Computed values

Calculations on rubidium lithium thorium oxide (Rb2Li2ThO4) (C2/m) with DSH yield a theoretical widest gap near the Fermi level of 6.904 eV and a theoretical gap between filled and empty levels of 6.904 eV.

Calculations on a nitrogen dopant on a carbon site (N_{C}) (next to 4 Si) in SnSi5C6 (C222) (1 in 12) with PBEsol+D3(BJ) yield a theoretical widest gap near the Fermi level of 1.285 eV and a theoretical gap between filled and empty levels of 0.000 eV.